When a free-standing (101) film of 8 cation layers cut from polar orthorhombic (Pca21) HfO2 (polar axis c, at +1.5% biaxial strain, bare) is calculated with r2SCAN+rVV10 (remark: not checked against measurements; it may have no barrier to the lower form; only metastable), the eff. coordination no., cation layer 1 from the positive-polarization side is 5.1, the eff. coordination no., cation layer 2 from the positive-polarization side is 6.6, the eff. coordination no., cation layer 3 from the positive-polarization side is 6.7, the eff. coordination no., cation layer 4 from the positive-polarization side is 6.6, the eff. coordination no., cation layer 5 from the positive-polarization side is 6.4 and the eff. coordination no., cation layer 6 from the positive-polarization side is 6.4. We ran r2SCAN+rVV10 on a free-standing (100) slab of tetragonal (P42/nmc) ZrO2 with 8 cation layers (orientation given for a 3.6 × 3.6 × 5.2 Å bulk cell, 1 × 2 nitrogen atoms replacing 1 × 3 oxygen atoms per 37 Å² cell on each face) (remark: not checked against measurements; it may have no barrier to the lower form; only metastable) and found that its cation layer 1 effective coordination number (layers numbered from the surface, mean of top and bottom) is 4.8, its cation layer 2 effective coordination number (layers numbered from the surface, mean of top and bottom) is 5.7, its cation layer 3 effective coordination number (layers numbered from the surface, mean of top and bottom) is 6.9 and its cation layer 4 effective coordination number (layers numbered from the surface, mean of top and bottom) is 6.7. We ran r2SCAN+rVV10 on a substrate-free Hf0.5Zr0.5O2 film 8 cation layers thick, cut parallel to the (010) plane of the monoclinic P21/c crystal (alternately stacked hafnium and zirconium planes, uncoated) (remark: not checked against measurements) and found that its effective coordination number in cation layer 1, counted from the surface with the higher vacuum level is 5.2, its effective coordination number in cation layer 2, counted from the surface with the higher vacuum level is 6.5, its effective coordination number in cation layer 3, counted from the surface with the higher vacuum level is 6.6, its effective coordination number in cation layer 4, counted from the surface with the higher vacuum level is 6.7, its effective coordination number in cation layer 5, counted from the surface with the higher vacuum level is 6.7 and its effective coordination number in cation layer 6, counted from the surface with the higher vacuum level is 6.6.